First-principles data

Task: estimate the r2SCAN result for O-site C adjacent to Hf-site Ti (CO–TiHf) in baddeleyite-type hafnium oxide (charge state +2, at the O site coordinated by 3 Hf at 2.04–2.14 Å) (remark: such values missed their lab check).
Answer: initial-state shift in O 1s core-electron binding energy (ΔCEBE) from its perfect-crystal value, for a single atom 1.7 Å from the defect center 1.92 eV, initial-state shift in O 1s core-electron binding energy (ΔCEBE) from its perfect-crystal value, for a single atom 1.8 Å from the defect center 1.96 eV, initial-state shift in O 1s core-electron binding energy (ΔCEBE) from its perfect-crystal value, for a single atom 2.3 Å from the defect center 0.80 eV, initial-state shift in O 1s core-electron binding energy (ΔCEBE) from its perfect-crystal value, for a single atom 2.6 Å from the defect center 0.62 eV, initial-state shift in O 1s core-electron binding energy (ΔCEBE) from its perfect-crystal value, for a single atom 2.9 Å from the defect center 0.58 eV and initial-state shift in O 1s core-electron binding energy (ΔCEBE) from its perfect-crystal value, for a single atom 3.1 Å from the defect center 0.39 eV